We ran LAK + Boltzmann transport with a constant mean free path on tetragonal KRh₂P₂ in I4/mmm (r2SCAN-optimized geometry) (remark: the same calculation in r2SCAN missed its lab check; a component's sign depends on the scattering that is assumed; so anisotropic that a polycrystal's value can lie far from the mean; numerically unsure, as it hardly conducts in one direction) and found that its low-field ordinary Hall constant at 295 K for a field applied along the a direction (positive if hole-like) is -3.28 ×10⁻¹⁰ m³/C, its R_H (ordinary, B → 0, B ∥ c, T = 295 K, negative if electron-like) is -7.25 ×10⁻¹⁰ m³/C and its orientationally averaged weak-field ordinary Hall coefficient at 295 K is -4.60 ×10⁻¹⁰ m³/C. We ran PBE0-D3(BJ)//ωB97X-D3(BJ) on gaseous YCp2⁻ (singlet, anion of: bis(cyclopentadienyl)yttrium) and found that its singlet–triplet electronic energy gap (E_T − E_S) is 0.04 eV. When a regular Si-O bond near the interface of Si4O5N2 on Si(001) (0.7 Å into the Si from interface 1, total charge 0, reaction: Si-O + H2 → Si-H + H-O) is calculated with HISS + transition-state theory with a kT/h prefactor (remark: one path at one site in one model; not checked against measurements), the log10 of the ZPE-corrected forward rate constant in s⁻¹ at 125 °C is -2.8, the log10 of the ZPE-corrected forward rate constant in s⁻¹ at 400 °C is 3.9, the log10 k_r (s⁻¹, ZPE-corrected, T = 125 °C) is -4.9 and the log10 k_r (s⁻¹, ZPE-corrected, T = 400 °C) is 2.6. When a freestanding HfO₂ thin film with (111) orientation and 4 cation layers derived from the R3 bulk structure (indexing cell: 5.1 × 5.1 × 5.1 Å, surfaces: bare, face naming: by as-cut polarization) is calculated with r²SCAN+rVV10 (remark: not checked against measurements; the film left that phase as it relaxed, and what it became depends on the search), the surface excess energy per unit area relative to the parent crystal, averaged over both sides is 1.308 J m-2, the ΔE vs. bulk monoclinic (P21/c) is 638.5 meV per cation and the E_vac(P+ face) − E_vac(P− face) is -1.80 eV.